Within HSE, the point defect Se_Br in InBr3 (indium(III) bromide) [R-3] is found to have a (+/3+) CTL above the VBM of 0.67 eV, a (+/3+) CTL below the CBM of 3.14 eV, a (0/+) CTL above the VBM of 1.46 eV, a (0/+) CTL below the CBM of 2.34 eV, a (-/0) CTL above the VBM of 2.07 eV and a (-/0) CTL below the CBM of 1.73 eV. Within r2SCAN with HSE06 band edges, the point defect N_Se in Cu1 Ge1 Se7 Y3 [P63] (6c site (0.09, 0.57, 0.75), most favorable growth conditions for this defect) (remark: further charges may be stable) is found to have a formation energy (EF = Eg/2) of 2.30 eV. The (010) facet of La2Mo3O12 (lanthanum(III) molybdate) [C2/c] (top layer 4 O, then 2 O, from the bulk band edges) was studied in HSE, where its E_vac − E_VBM equals 8.45 eV. Within r2SCAN with HSE06 band edges, the point defect O_i in ilmenite-type magnesium metastannate [R-3] is found to have a PL FWHM (300 K, hole capture, initial charge -2) of 0.68 eV. Within r2SCAN with HSE06 band edges, the point defect C_O in As2 Ba3 O16 P4 [C2/c] (at (0.16, 0.43, 0.34), Wyckoff 8f) is found to have a PL FWHM (300 K, hole capture, initial charge -1) of 0.84 eV. rhombohedral indium oxide (0001) (top layer In, then 3 O) was studied in r²SCAN, where its surface energy per unit area equals 1.36 J m-2. Mn1 O8 Pd2 Zn2 (100) [C2/m] (top layer Zn, then 4 O) was studied in r²SCAN, where its outward displacement of the outermost Zn atoms relative to the slab centre equals -0.72 angstrom. Within r²SCAN, the neutral point defect v_Ti in Ga3 Ti2 Zr3 [P63/mcm] (Ti-rich growth conditions) is found to have an E_f (unrelaxed) of 3.30 eV and a total moment difference (final − initial) of -1.8 μ_B.